When rhombohedral NaClF₆ (space group R3̄, no. 148) is calculated with PBE0-1/3, the theoretical VBM–CBM gap is 5.64 eV.
We ran r²SCAN+rVV10 on tetragonal PtNiMo₂Ti₈ (space group I4/mmm, no. 139) and found that its average volume per atom is 15.5 Å³/atom.
When Mg3BeSeTe3 (space group Pmm2) is calculated with PBEsol, the GH is 16.16 GPa, the VRH-averaged elastic modulus E is 43.16 GPa, the νH is 0.335, the longitudinal sound velocity vl (polycrystalline) is 4.056 km/s and the speed of sound (shear waves, polycrystal) is 2.019 km/s.
When monoclinic InPdAu (space group C2/m, no. 12) is calculated with r2SCAN, the λep is 0.529 and the electron mean free path at room temperature is 7.873 nm.
When Rh3NiGa2 (space group P-3m1) (+1.5% shear strain between [0001] and [11-20]) is calculated with r2SCAN, the density of states N(E) averaged over approximately EF ± 0.2 eV is 0.496 states/eV per atom, the largest local spin magnetic moment μ_spin is 1.042 μ_B, the energy difference ΔE with respect to the unstrained lattice is 0.813 meV atom⁻¹ and the shear stress σs is 1.273 GPa.
When orthorhombic ordered CuIn₀.₅Ga₀.₅SeS (space group Fmm2, no. 42) is calculated with PBEsol, the enthalpy of formation is -0.49 eV/atom.
When orthorhombic ordered Ga₀.₅Al₀.₅BP₂ (space group Amm2, no. 38) is calculated with PBEsol+D3(BJ), the lowest zone-centre optic mode frequency (negative when imaginary) is 94.76 1/cm.
When tetragonal Ir₂V₅Nb (space group P4̄m2, no. 115) is calculated with r2SCAN, the ρ is 10.78 g/cm^3, the average distance from each atom to its closest neighbor is 2.469 Å, the lattice parameter a is 4.822 Å, the unit-cell parameter c is 4.850 Å, the avg. distance from Nb to its 14 NNs is 2.817 Å and the avg. distance from V to its 14 NNs is 2.806 Å.